Simulation summary

crystal, symmetry, functional, result
LaY2Sn7, Cmmm, r2SCAN meta-GGA, rigidity modulus 34.9 GPa; E 87.9 GPa; Poisson coefficient 0.26; ρ 7.08 g/cm³; modulus of hydrostatic compression 60.5 GPa; universal anisotropy factor A_U 0.51
tetragonal PtRuCaGe2, I-4m2, r2SCAN meta-GGA, rigidity modulus 66.4 GPa; E 168 GPa; Poisson coefficient 0.26; ρ 8.81 g/cm³; modulus of hydrostatic compression 117 GPa; universal anisotropy factor A_U 0.21
orthorhombic InSrNaBr4, Imma, r²SCAN+rVV10, Sr quadrupolar coupling constant C_Q (absolute value) 39.5 MHz; position of the highest-frequency peak in the strontium NQR spectrum 6.08 MHz; electric field gradient V_zz at In -3.86 ×10²¹ V/m²; electric field gradient asymmetry η at the indium nucleus 0.04; In quadrupolar coupling constant C_Q (absolute value) 72.0 MHz; position of the highest-frequency peak in the indium NQR spectrum 12.0 MHz
rhombohedral Ga4IrRu2Sr, R-3m, r2SCAN meta-GGA, average Bader volume of Sr 20.0 Å³; average Bader volume of Ru 20.9 Å³; average Bader volume of Ir 18.1 Å³; average Bader volume of Ga 15.7 Å³
tetragonal GaPd2Zr2Sb, I-42d, r2SCAN meta-GGA, VB1–VB2 splitting 0.00 eV
monoclinic MoZrSr2O6, P21/c, r²SCAN+U, formation energy -3.15 eV per atom
BaWF6, C2/m, r²SCAN+U shifted to the HSE06 gap, long-wavelength index of refraction 1.61; ε_∞ 2.61; 589 nm refractive index 1.63; Δn(λ → ∞) 0.049; Δn at 589 nm 0.053; direct absorption onset at α = 1 μm⁻¹ 5.64 eV
orthorhombic NbBi3O7, C2221, r2SCAN meta-GGA, r2SCAN-calculated gap in the absence of spin-orbit effects 2.34 eV
rhombohedral CoLa2Sr, R-3m, r2SCAN meta-GGA, formation energy 0.05 eV per atom
post-perovskite NaZnF3, Cmcm, r2SCAN meta-GGA, Zn quadrupolar coupling constant C_Q (absolute value) 6.17 MHz; position of the highest-frequency peak in the zinc NQR spectrum 1.79 MHz
orthorhombic SnMnMgO4, Imma, HSE06 hybrid DFT, theoretical minimum direct energy gap 1.65 eV; theoretical E_g^SOC 1.65 eV
monoclinic MnHgBaCl4, P21/m, r²SCAN+U+rVV10, electric field gradient V_zz at Ba -6.39 ×10²¹ V/m²; electric field gradient asymmetry η at the barium nucleus 0.94; Ba quadrupolar coupling constant C_Q (absolute value) 36.4 MHz; position of the highest-frequency peak in the barium NQR spectrum 20.7 MHz; electric field gradient V_zz at Mn -5.51 ×10²¹ V/m²; electric field gradient asymmetry η at the manganese nucleus 0.41